{"compound": "orthorhombic tricopper germanide", "system": "under biaxial strain of +2% in the (001) plane, other dimensions fixed", "method": "r²SCAN", "D(E) averaged from about 0.2 eV below to about 0.2 eV above EF [states/eV per atom]": 0.263, "E(ε) − E(0) [meV/atom]": 8.297, "average of the two in-plane principal stresses (tension taken as positive) [GPa]": 5.614}
{"compound": "Ag3CuLiZn4", "space_group": "Imm2", "system": "under biaxial strain of +0.5% in the (010) plane", "method": "HSE06", "D(E) averaged from about 0.2 eV below to about 0.2 eV above EF [states/eV per atom]": 0.230, "E(ε) − E(0) [meV/atom]": 0.343, "average of the two in-plane principal stresses (tension taken as positive) [GPa]": 0.791}
{"compound": "As2BIn2Sb", "space_group": "Imm2", "system": "uniaxially strained by +0.5% along [100]", "method": "r²SCAN", "D(E) averaged from about 0.2 eV below to about 0.2 eV above EF [states/eV per atom]": 0.106, "E(ε) − E(0) [meV/atom]": 0.112, "uniaxial stress (tension positive) [GPa]": 0.390}
{"compound": "Al4NbRu5", "space_group": "P4/mmm", "method": "WC+SOC", "D(E) averaged from about 0.2 eV below to about 0.2 eV above EF [states/eV per atom]": 0.622}
{"compound": "Nb4SiC2P", "space_group": "P-6m2", "method": "LDA", "D(E) averaged from about 0.2 eV below to about 0.2 eV above EF [states/eV per atom]": 0.342}
{"compound": "Al5NiPtRu3", "space_group": "P4mm", "system": "applied [001]–[100] shear of +4.5%", "method": "r²SCAN", "D(E) averaged from about 0.2 eV below to about 0.2 eV above EF [states/eV per atom]": 0.376, "E(ε) − E(0) [meV/atom]": 9.545, "τ_shear [GPa]": 5.174}
{"compound": "delta′-dititanium nitride", "system": "under biaxial strain of +2.25% in the (110) plane", "method": "PBEsol", "D(E) averaged from about 0.2 eV below to about 0.2 eV above EF [states/eV per atom]": 0.410, "E(ε) − E(0) [meV/atom]": 11.06, "average of the two in-plane principal stresses (tension taken as positive) [GPa]": 6.408}
{"compound": "AgMg3Y4", "space_group": "P4/mmm", "system": "using the Mg3La4Ag cell parameters", "method": "HSEsol", "D(E) averaged from about 0.2 eV below to about 0.2 eV above EF [states/eV per atom]": 0.763}
{"compound": "KLiNaNiO2", "space_group": "I-4m2", "method": "r²SCAN", "D(E) averaged from about 0.2 eV below to about 0.2 eV above EF [states/eV per atom]": 0.790, "spin polarisation in the vicinity of the Fermi level [%]": -100, "highest spin moment of any atom [Bohr magnetons]": 0.774}
{"compound": "AlCuRh2", "space_group": "P2/m", "method": "r²SCAN", "D(E) averaged from about 0.2 eV below to about 0.2 eV above EF [states/eV per atom]": 0.577}
{"compound": "AlCuRu", "space_group": "Imma", "method": "r²SCAN", "D(E) averaged from about 0.2 eV below to about 0.2 eV above EF [states/eV per atom]": 0.555, "spin polarisation in the vicinity of the Fermi level [%]": -28.13, "highest spin moment of any atom [Bohr magnetons]": 0.889}
{"compound": "B2Ni3Pt2", "space_group": "C2/m", "system": "at p = 4.5 GPa", "method": "OFR2", "D(E) averaged from about 0.2 eV below to about 0.2 eV above EF [states/eV per atom]": 0.482}
{"compound": "CuNi3Pt4", "space_group": "P4/mmm", "method": "PBEsol", "D(E) averaged from about 0.2 eV below to about 0.2 eV above EF [states/eV per atom]": 1.353, "spin polarisation in the vicinity of the Fermi level [%]": -42.28, "Hill-averaged shear modulus GH [GPa]": 96.14, "isotropic Young's modulus in the Voigt–Reuss–Hill (VRH) scheme [GPa]": 255.1, "stiffness matrix element C11 [GPa]": 399.2, "stiffness matrix element C12 [GPa]": 158.3}
{"compound": "Ag3SbSn2", "space_group": "P4/mmm", "system": "using the Cu3Sn2Sb cell parameters", "method": "HSE06", "remark": "doubtful", "D(E) averaged from about 0.2 eV below to about 0.2 eV above EF [states/eV per atom]": 0.281}
{"compound": "quaternary Heusler CoCrFeGe", "system": "under biaxial strain of -1.6% in the (001) plane", "method": "HSE12s", "D(E) averaged from about 0.2 eV below to about 0.2 eV above EF [states/eV per atom]": 0.435, "spin polarisation in the vicinity of the Fermi level [%]": -33.53, "highest spin moment of any atom [Bohr magnetons]": 2.824}
{"compound": "PdPtSi2", "space_group": "P21/m", "method": "PBEsol", "D(E) averaged from about 0.2 eV below to about 0.2 eV above EF [states/eV per atom]": 0.238}
{"compound": "Ba3Ga4Ge2", "space_group": "C2/m", "system": "under biaxial strain of -0.75% in the (001) plane", "method": "r²SCAN", "D(E) averaged from about 0.2 eV below to about 0.2 eV above EF [states/eV per atom]": 0.392, "E(ε) − E(0) [meV/atom]": 1.201, "average of the two in-plane principal stresses (tension taken as positive) [GPa]": -0.811}
{"compound": "WAlO4", "space_group": "Cmmm", "system": "-0.75% uniaxial strain along [010]", "method": "vdW-DF-cx", "D(E) averaged from about 0.2 eV below to about 0.2 eV above EF [states/eV per atom]": 0.217}
{"compound": "B4CoCuFe2", "space_group": "Imm2", "method": "PBEsol", "D(E) averaged from about 0.2 eV below to about 0.2 eV above EF [states/eV per atom]": 0.508, "spin polarisation in the vicinity of the Fermi level [%]": -38.63, "highest spin moment of any atom [Bohr magnetons]": 0.878}
{"compound": "Au4HfScSi2", "space_group": "Amm2", "method": "HSE12s+SOC", "D(E) averaged from about 0.2 eV below to about 0.2 eV above EF [states/eV per atom]": 0.227}
{"compound": "NbMo5", "space_group": "Cmmm", "method": "WC", "D(E) averaged from about 0.2 eV below to about 0.2 eV above EF [states/eV per atom]": 0.548}
{"compound": "Cu2Sn4VZr", "space_group": "P4mm", "system": "using the ZrVCu2Ge4 cell parameters", "method": "WC", "D(E) averaged from about 0.2 eV below to about 0.2 eV above EF [states/eV per atom]": 0.278}
{"compound": "Al3CoIrNiZr3", "space_group": "P-6", "system": "under biaxial strain of +3.6% in the (0001) plane", "method": "LDA", "D(E) averaged from about 0.2 eV below to about 0.2 eV above EF [states/eV per atom]": 0.525}
{"compound": "Al2AsGaP2", "space_group": "Immm", "system": "at p = 10 GPa", "method": "HSE06", "D(E) averaged from about 0.2 eV below to about 0.2 eV above EF [states/eV per atom]": 0.318}